Computed values

Crystal & Symmetry & Case & Method & Remark & Result \\
\hline
Mn$_2$VS$_4$ & C2/m & - & PBEsol & - & cell length a 11.98 Å; unit-cell edge length b 3.210 Å; lattice parameter c 5.845 Å; crystal density 4.813 g cm⁻³; mean NN distance 2.290 Å; β (conventional cell) 117.4 degrees \\
TaWMo4RuIr & Pmm2 & - & vdW-DF3-opt1 & - & calculated band gap E$_g$ 0.00 eV \\
Pd7Ni & Fm-3m & Pt substituting for Ni, 1 in 4 & PBEsol & - & cell length a 7.697 Å; average distance from the dopant site to its 12 nearest neighbors 2.754 Å; lattice volume change on a per-atom basis 0.818 % \\
Cu$_2$HgGeS$_3$Te & Cm & (010) surface, 11.9 Å thick film & HISS+SOC & - & EA 4.45 eV \\
AmI$_2$ & P2$_1$/c & (001) surface, 11.4 Å thick film & HSE06 & - & magnetization M 2.33 μB/atom \\
ZrSe$_2$I$_2$ & P-1 & - & vdW-DF & - & electron effective mass m* 1.67 m_e \\
In$_7$Sn$_3$ & P6$_3$mc & magnesium incorporated on the indium sublattice (6-fold site), 1/28 substitution & HSE06 & - & energy of substitution -0.34 eV \\
beta-NiC$_2$O$_4$ & - & copper incorporated on the nickel sublattice, 1/4 substitution & B1WC & not the ground state & calculated largest eigenvalue gap in the neighborhood of the Fermi level 2.189 eV; calculated occupied-unoccupied gap 2.189 eV; total spin magnetic moment of the cell 7 Bohr magnetons; maximum site-projected spin moment 1.719 Bohr magnetons \\
Ge$_2$TeSe$_2$S$_4$ & C2/m & - & LDA & doubtful: it includes the strain energy of another functional's geometry & ΔE$_f$ -0.17 eV atom⁻¹ \\
ScIn2N3 & Immm & - & HSE06 & - & calculated largest eigenvalue gap in the neighborhood of the Fermi level 1.840 eV; calculated occupied-unoccupied gap 1.840 eV \\
MgSc4PdCu2 & R-3m & (11-20) surface, 4.7 Å film & HSE06 & - & calculated band gap E$_g$ 0.00 eV \\
NaBe$_4$As$_3$ & R-3m & neutral oxygen interstitial defect, 32-atom supercell, referenced to the pure elements & PBEsol+D3(BJ) & doubtful: it includes the strain energy of another functional's geometry & E$_{form}$ -2.28 eV \\